Computed values

3C-SiC:ClV⁺ with side Sn + Ge, back Sn and strain (%) = (−0.8, +2, 0)
functional: r²SCAN hyperfine tensor
anisotropic hyperfine constant b of ¹³C at C1: 18.7 MHz

negative NV centre in a diamond crystal under (+1.5, +1.5, +1.5) percent strain
functional: r²SCAN hyperfine tensor
anisotropic hyperfine constant b of ¹³C at C1: 28.7 MHz